crystal  symmetry  functional  remark  result
BiAsSe3  P21/m, No. 11  r2SCAN+rVV10  -  distance to the next valence band 0.15 eV
CuAl2S4  Fd-3m, No. 227  r²SCAN  -  net moment 0.00 μB/atom
La8Mg2Ag  C2/m, No. 12  r²SCAN  -  unscreened plasma energy of free electrons 2.45 eV; least unscreened plasma energy over polarisations 2.22 eV; lowest plasmon 10.24 eV; plasmonic quality −ε1/ε2 at 633 nm 0.62; sunlight absorbed by an opaque piece 32 %; daylight through a 10 nm film 23 %
KAu3Sn3  Pmmn, No. 59  r²SCAN  -  states at the Fermi level 0.35 per eV per atom
ZrTi4Fe5  P4/mmm, No. 123  r²SCAN  -  field gradient Vzz (Zr) -5.36 ×10²¹ V/m²; field gradient's asymmetry (Zr) 0.00; quadrupole coupling size (Zr) 22.8 MHz; highest NQR line (Zr) 6.84 MHz
La4Au  I4/mmm  r²SCAN  -  elastic constant (C11) 66.3 GPa; elastic constant (C12) 15.5 GPa; elastic constant (C13) 29.4 GPa; elastic constant (C33) 49.4 GPa; elastic constant (C44) 26.3 GPa; elastic constant (C66) 14.7 GPa
Mn2FeF8  I-42m  r2SCAN+U  -  mean Bader basin volume (Mn) 8.4 Å³; mean Bader basin volume (Fe) 7.7 Å³; mean Bader basin volume (F) 12.4 Å³
Ba2V(BO3)2  C2/m  HSE  -  sizes of the largest moments within atomic spheres (V) 2.29 μB
TiMoTe3F  P3m1, No. 156  r2SCAN+rVV10 shifted to the HSE06 gap  -  refractive index at 589 nm (across c) 4.60; refractive index at 589 nm (along c) 3.51
Ca4AgAuN2  Amm2, No. 38  HSE  -  calculated band gap 0.00 eV
Pd2Pt2Zn  Immm, No. 71  r²SCAN  -  energy of formation -0.27 eV/atom
CaLa2H8  Immm  r²SCAN  -  nearest neighbours (Ca–H) 2.26 Å; nearest neighbours (H–H) 2.30 Å; nearest neighbours (La–H) 2.39 Å
tantalum oxynitride  C2/m, No. 12  r²SCAN  -  mean Bader basin volume (Ta) 9.8 Å³; mean Bader basin volume (O) 15.1 Å³; mean Bader basin volume (N) 14.9 Å³
Na4Tb3BiS8  R-3m, No. 166  r²SCAN  4f levels left out  calculated band gap 2.68 eV
CsCuMgF6  Imma, No. 74  r²SCAN  -  calculated least direct gap 1.72 eV
Hf6AlN  R-3, No. 148  r²SCAN  -  volume 19.1 Å³/atom
SeAt  P-1, No. 2  r2SCAN+rVV10  -  nearest neighbours (Se–Se) 2.37 Å; nearest neighbours (Se–At) 2.84 Å
Mg6NiFeO8  Pmmm  r2SCAN+U  -  nearest neighbours (Ni–O) 2.07 Å; nearest neighbours (Mg–O) 2.08 Å; nearest neighbours (Fe–O) 2.10 Å
ScCuAu4Zn2  R-3m  r²SCAN  -  width of hyperbolic range 0.00 eV; mean interband ε2 from 800 to 2500 nm 50
C6H6AsBrO3  P21/c  HSE  -  calculated band gap 4.98 eV
Ba2ZnGa2  C2/m, No. 12  r²SCAN  -  electrons per atom (filled shells, Ba 5p) 5.9; band centre from the Fermi level (filled shells, Ba 5p) -13.95 eV; electrons per atom (filled shells, Zn 3d) 10; band centre from the Fermi level (filled shells, Zn 3d) -7.18 eV; electrons per atom (filled shells, Ga 4s) 1.5; band centre from the Fermi level (filled shells, Ga 4s) -5.86 eV
Ti3VCo2  P4/mmm  r²SCAN  -  interband ε2 (0.5 eV) 58; interband ε2 (0.75 eV) 38; interband ε2 (1 eV) 25; interband ε2 (1.25 eV) 26; interband ε2 (1.5 eV) 25; interband ε2 (2 eV) 22
Ca3AgSn12  P4/mmm, No. 123  r²SCAN  -  absorption of a small sphere in water (400 to 700 nm) 9.0 μm²/μm³; absorption of a small sphere in water (700 to 1350 nm) 1.5 μm²/μm³
Pb2ZnO2Cl2  C2/m, No. 12  r2SCAN+rVV10  -  calculated least direct gap with spin-orbit coupling 2.83 eV